crystal & case & functional & remark & quadrupole coupling C_Q of ¹⁷O [MHz] \\
\hline
a-InGaZnO4 obtained at a quenching rate of 3 K ps⁻¹ & O atom (bonded to 2 In and 1 Zn; 3.69 Å from the defect) at interstitial H (charge +1; as a hydroxyl; nearest metals Ga at 2.3 Å, Ga at 2.4 Å, In at 2.6 Å, Ga at 3.0 Å and Ga at 3.0 Å) & LAK on r2SCAN geometries & such values missed their lab check; a learned potential made the glass & 5.63 \\